Computed values

Within r2SCAN, MgSO4 (space group Cmcm, No. 63) is found to have an rms displacement of Mg along the a axis at 298 K of 0.089 Å, a root mean square displacement (RMSD) of Mg along the crystallographic b axis at 298 K of 0.078 Å, a square root of the c-axis mean-square displacement (MSD) of Mg at 298 K of 0.078 Å, an rms displacement of S along the a axis at 298 K of 0.060 Å, a root mean square displacement (RMSD) of S along the crystallographic b axis at 298 K of 0.064 Å and a square root of the c-axis mean-square displacement (MSD) of S at 298 K of 0.073 Å.
BiCuOSe (space group P4/nmm, No. 129) was studied in r2SCAN, where its square root of the c-axis mean-square displacement (MSD) of Se at 298 K equals 0.104 Å and its rms vibrational amplitude of selenium in a direction perpendicular to c at 298 K equals 0.103 Å.
Within r2SCAN+U, InCr2VO6 (space group R3, No. 146) is found to have a square root of the c-axis mean-square displacement (MSD) of O at 298 K of 0.071 Å and an rms vibrational amplitude of oxygen in a direction perpendicular to c at 298 K of 0.067 Å.
Within r2SCAN, η-AuSn4 (space group Ccce, No. 68) is found to have an rms displacement of Au along the a axis at 298 K of 0.124 Å, a root mean square displacement (RMSD) of Au along the crystallographic b axis at 298 K of 0.143 Å, a square root of the c-axis mean-square displacement (MSD) of Au at 298 K of 0.121 Å, an rms displacement of Sn along the a axis at 298 K of 0.131 Å, a root mean square displacement (RMSD) of Sn along the crystallographic b axis at 298 K of 0.137 Å and a square root of the c-axis mean-square displacement (MSD) of Sn at 298 K of 0.136 Å.
CaAg2MgF6 (space group P2_1/c, No. 14) was studied in r2SCAN, where its rms displacement of Mg along the a axis at 298 K equals 0.090 Å, its root mean square displacement (RMSD) of Mg along the crystallographic b axis at 298 K equals 0.089 Å, its square root of the c-axis mean-square displacement (MSD) of Mg at 298 K equals 0.090 Å, its rms displacement of F along the a axis at 298 K equals 0.133 Å, its root mean square displacement (RMSD) of F along the crystallographic b axis at 298 K equals 0.141 Å and its square root of the c-axis mean-square displacement (MSD) of F at 298 K equals 0.137 Å.
Within r2SCAN, Pr(OH)3 (space group P6_3/m, No. 176) is found to have a square root of the c-axis mean-square displacement (MSD) of Pr at 298 K of 0.072 Å, an rms vibrational amplitude of praseodymium in a direction perpendicular to c at 298 K of 0.083 Å, a square root of the c-axis mean-square displacement (MSD) of O at 298 K of 0.108 Å, an rms vibrational amplitude of oxygen in a direction perpendicular to c at 298 K of 0.102 Å, a square root of the c-axis mean-square displacement (MSD) of H at 298 K of 0.257 Å and an rms vibrational amplitude of hydrogen in a direction perpendicular to c at 298 K of 0.165 Å.
Y6NiSi2S14 (space group P3, No. 143) was studied in r2SCAN, where its square root of the c-axis mean-square displacement (MSD) of S at 298 K equals 0.090 Å and its rms vibrational amplitude of sulfur in a direction perpendicular to c at 298 K equals 0.087 Å.
1:2 ordered perovskite Ba3CoTa2O9 was studied in r2SCAN+U, where its square root of the c-axis mean-square displacement (MSD) of O at 298 K equals 0.083 Å and its rms vibrational amplitude of oxygen in a direction perpendicular to c at 298 K equals 0.083 Å.
KSb2 (space group C2/m) was studied in r2SCAN+rVV10, where its rms displacement of K along the a axis at 298 K equals 0.173 Å, its root mean square displacement (RMSD) of K along the crystallographic b axis at 298 K equals 0.181 Å, its square root of the c-axis mean-square displacement (MSD) of K at 298 K equals 0.157 Å, its rms displacement of Sb along the a axis at 298 K equals 0.139 Å, its root mean square displacement (RMSD) of Sb along the crystallographic b axis at 298 K equals 0.121 Å and its square root of the c-axis mean-square displacement (MSD) of Sb at 298 K equals 0.143 Å.
Within r2SCAN, Na2CrTi2Se6 (space group P-1, No. 2) is found to have an rms displacement of Ti along the a axis at 298 K of 0.110 Å, a root mean square displacement (RMSD) of Ti along the crystallographic b axis at 298 K of 0.099 Å, a square root of the c-axis mean-square displacement (MSD) of Ti at 298 K of 0.113 Å, an rms displacement of Se along the a axis at 298 K of 0.093 Å, a root mean square displacement (RMSD) of Se along the crystallographic b axis at 298 K of 0.094 Å and a square root of the c-axis mean-square displacement (MSD) of Se at 298 K of 0.102 Å.
Ca2Mn3O8 (space group C2/m) was studied in r2SCAN+U, where its rms displacement of O along the a axis at 298 K equals 0.074 Å, its root mean square displacement (RMSD) of O along the crystallographic b axis at 298 K equals 0.074 Å and its square root of the c-axis mean-square displacement (MSD) of O at 298 K equals 0.073 Å.
FeTiTaO6 (space group P4_2nm, No. 102) was studied in r2SCAN+U, where its square root of the c-axis mean-square displacement (MSD) of Fe at 298 K equals 0.059 Å, its rms vibrational amplitude of iron in a direction perpendicular to c at 298 K equals 0.071 Å, its square root of the c-axis mean-square displacement (MSD) of Ti at 298 K equals 0.067 Å, its rms vibrational amplitude of titanium in a direction perpendicular to c at 298 K equals 0.084 Å, its square root of the c-axis mean-square displacement (MSD) of Ta at 298 K equals 0.061 Å and its rms vibrational amplitude of tantalum in a direction perpendicular to c at 298 K equals 0.073 Å.
La4N2Se2S (space group C2/m, No. 12) was studied in r2SCAN, where its rms displacement of La along the a axis at 298 K equals 0.092 Å, its root mean square displacement (RMSD) of La along the crystallographic b axis at 298 K equals 0.086 Å, its square root of the c-axis mean-square displacement (MSD) of La at 298 K equals 0.089 Å, its rms displacement of N along the a axis at 298 K equals 0.091 Å, its root mean square displacement (RMSD) of N along the crystallographic b axis at 298 K equals 0.091 Å and its square root of the c-axis mean-square displacement (MSD) of N at 298 K equals 0.100 Å.
ordered Mg0.5Zn0.5O (space group Pna2_1, No. 33) was studied in r2SCAN, where its rms displacement of O along the a axis at 298 K equals 0.079 Å, its root mean square displacement (RMSD) of O along the crystallographic b axis at 298 K equals 0.079 Å and its square root of the c-axis mean-square displacement (MSD) of O at 298 K equals 0.084 Å.
Within r2SCAN, kyawthuite (BiSbO4) (space group C2/c) is found to have an rms displacement of O along the a axis at 298 K of 0.077 Å, a root mean square displacement (RMSD) of O along the crystallographic b axis at 298 K of 0.089 Å and a square root of the c-axis mean-square displacement (MSD) of O at 298 K of 0.081 Å.
RhSb (space group Pnma, No. 62) was studied in r2SCAN, where its rms displacement of Rh along the a axis at 298 K equals 0.074 Å, its root mean square displacement (RMSD) of Rh along the crystallographic b axis at 298 K equals 0.080 Å, its square root of the c-axis mean-square displacement (MSD) of Rh at 298 K equals 0.074 Å, its rms displacement of Sb along the a axis at 298 K equals 0.070 Å, its root mean square displacement (RMSD) of Sb along the crystallographic b axis at 298 K equals 0.069 Å and its square root of the c-axis mean-square displacement (MSD) of Sb at 298 K equals 0.070 Å.
Within r2SCAN, Ni4Pt (space group I4/m, No. 87) is found to have a square root of the c-axis mean-square displacement (MSD) of Ni at 298 K of 0.068 Å, an rms vibrational amplitude of nickel in a direction perpendicular to c at 298 K of 0.068 Å, a square root of the c-axis mean-square displacement (MSD) of Pt at 298 K of 0.061 Å and an rms vibrational amplitude of platinum in a direction perpendicular to c at 298 K of 0.061 Å.
Na3AuO2 (space group P4_2/mnm, No. 136) was studied in r2SCAN, where its square root of the c-axis mean-square displacement (MSD) of Na at 298 K equals 0.147 Å, its rms vibrational amplitude of sodium in a direction perpendicular to c at 298 K equals 0.137 Å, its square root of the c-axis mean-square displacement (MSD) of Au at 298 K equals 0.108 Å, its rms vibrational amplitude of gold in a direction perpendicular to c at 298 K equals 0.105 Å, its square root of the c-axis mean-square displacement (MSD) of O at 298 K equals 0.116 Å and its rms vibrational amplitude of oxygen in a direction perpendicular to c at 298 K equals 0.110 Å.
Within r2SCAN, fergusonite LaNbO4 is found to have an rms displacement of O along the a axis at 298 K of 0.103 Å, a root mean square displacement (RMSD) of O along the crystallographic b axis at 298 K of 0.099 Å and a square root of the c-axis mean-square displacement (MSD) of O at 298 K of 0.101 Å.
Within r2SCAN+rVV10, K4La3NpSe8 (space group R-3m, No. 166) is found to have a square root of the c-axis mean-square displacement (MSD) of K at 298 K of 0.120 Å, an rms vibrational amplitude of potassium in a direction perpendicular to c at 298 K of 0.136 Å, a square root of the c-axis mean-square displacement (MSD) of La at 298 K of 0.109 Å, an rms vibrational amplitude of lanthanum in a direction perpendicular to c at 298 K of 0.088 Å, a square root of the c-axis mean-square displacement (MSD) of Np at 298 K of 0.105 Å and an rms vibrational amplitude of neptunium in a direction perpendicular to c at 298 K of 0.089 Å.
Li2SrSnS4 (space group I-42m) was studied in r2SCAN, where its square root of the c-axis mean-square displacement (MSD) of S at 298 K equals 0.122 Å and its rms vibrational amplitude of sulfur in a direction perpendicular to c at 298 K equals 0.105 Å.
Within r2SCAN, EuB2O4 (space group Pbcn, No. 60) is found to have an rms displacement of Eu along the a axis at 298 K of 0.085 Å, a root mean square displacement (RMSD) of Eu along the crystallographic b axis at 298 K of 0.084 Å, a square root of the c-axis mean-square displacement (MSD) of Eu at 298 K of 0.097 Å, an rms displacement of B along the a axis at 298 K of 0.078 Å, a root mean square displacement (RMSD) of B along the crystallographic b axis at 298 K of 0.071 Å and a square root of the c-axis mean-square displacement (MSD) of B at 298 K of 0.123 Å.
Li5CrBr8 (space group Cmmm, No. 65) was studied in r2SCAN+U, where its rms displacement of Li along the a axis at 298 K equals 0.188 Å, its root mean square displacement (RMSD) of Li along the crystallographic b axis at 298 K equals 0.184 Å, its square root of the c-axis mean-square displacement (MSD) of Li at 298 K equals 0.179 Å, its rms displacement of Cr along the a axis at 298 K equals 0.116 Å, its root mean square displacement (RMSD) of Cr along the crystallographic b axis at 298 K equals 0.106 Å and its square root of the c-axis mean-square displacement (MSD) of Cr at 298 K equals 0.110 Å.
Ba4Ga4SnSe12 (space group P-42_1c, No. 114) was studied in r2SCAN+rVV10, where its square root of the c-axis mean-square displacement (MSD) of Se at 298 K equals 0.109 Å and its rms vibrational amplitude of selenium in a direction perpendicular to c at 298 K equals 0.124 Å.